Calculated properties

With PBE0-D3(BJ)//ωB97X-D3(BJ), we obtain for the gas-phase reaction of Cu(dmap)2 with atomic hydrogen to give Cu(CH₃N(CH₃)CH₂CH(CH₂)O)(dmap) and H₂ (dmap: 1-dimethylamino-2-propoxide) (remark: the same calculation in ωB97M-V missed its lab check on transition metals' reaction enthalpies; a species has a lower, rearranged form) a reaction enthalpy at 298 K of -13.2 kJ/mol. Calculations on the gas-phase ligand exchange SiH2ClCH2CH3 + Zn(C2H5)2 → SiH2(CH2CH3)2 + Zn(C2H5)Cl with CCSD(T)//ωB97X-D3(BJ) (remark: not checked against measurements) yield a reaction enthalpy at 298 K of -64.8 kJ/mol.